Crystal & Symmetry & Method & Result \\
\hline
PdMn$_2$Cl$_8$ & C2/m & r²SCAN+U+rVV10 & electron mass (along b) 7.1 m_e; electron mass (at 8° from c) 30 m_e \\
Na$_2$B$_2$O$_4$(OH)$_4$·6H$_2$O & P$\bar{1}$ & r²SCAN+rVV10 & electron mass (at 16° from a) 1.3 m_e; electron mass (at 14° from [1−10]) 2.3 m_e; electron mass (at 5° from the normal to the ab plane) 4.8 m_e \\
Ba2MgF6 & P21/c & r2SCAN & electron mass (at 5° from a) 0.52 m_e; electron mass (along b) 0.55 m_e; electron mass (at 5° from the normal to the ab plane) 0.56 m_e \\
CdTlKCl$_6$ & P312 & r²SCAN+rVV10 & electron mass (in the ab plane) 1.0 m_e; electron mass (along c) 0.89 m_e \\
C$_2$H$_{10}$CdCl$_4$N$_2$ & P2$_1$/c & r²SCAN+rVV10 & electron mass (at 9° from c) 0.55 m_e; electron mass (along b) 0.57 m_e; electron mass (at 9° from the normal to the bc plane) 0.72 m_e \\
RbPbYCl6 & P-31c & r²SCAN+rVV10 & electron mass (in the ab plane) 3.2 m_e; electron mass (along c) 3.2 m_e \\
V$_2$ZnMgBaO$_8$ & Iba2 & r2SCAN & electron mass (along a) 2.8 m_e; electron mass (along c) 3.0 m_e; electron mass (along b) 3.8 m_e \\
RbErTe4 & P4/nbm & r²SCAN+rVV10 & electron mass (in the ab plane) 0.43 m_e; electron mass (along c) 5.7 m_e \\
RhCoKCl$_6$ & C2 & r²SCAN+U+rVV10 & electron mass (at 7° from the normal to the ab plane) 5.2 m_e; electron mass (at 7° from a) 8.3 m_e; electron mass (along b) 9.5 m_e \\
Pb2VO2F5 & P-1 & r2SCAN & electron mass (at 16° from the normal to the ac plane) 3.3 m_e; electron mass (at 13° from [101]) 7.9 m_e; electron mass (at 17° from a) 20 m_e \\
TmNd$_2$Na$_3$Te$_6$ & C2/m & r²SCAN+rVV10 & electron mass (along b) 0.40 m_e; electron mass (along a) 0.41 m_e; electron mass (normal to the ab plane) 0.60 m_e \\
UCa$_2$S$_4$ & Pbam & r2SCAN & electron mass (along b) 2.4 m_e; electron mass (along c) 2.5 m_e; electron mass (along a) 6.2 m_e \\